Simulation summary

We ran ωB97M-V/SMD//B3LYP-D4 on Ge–H bond scission by OH⁻(aq) in the SiGe model cluster Ge(SiH3)F2–H (3 additional explicit H₂O, etchant at 1 mol L⁻¹, associative reaction path) (remark: this method missed its lab check; no saddle was found, so a constrained structure stands in for it) and found that its ΔEel(separated reactants → TS1, Ge–O formation + H transfer) is -27.1 kJ/mol and its electronic energy of TS2 (Ge-H bond cleavage) relative to the separated reactants is 21.4 kJ/mol.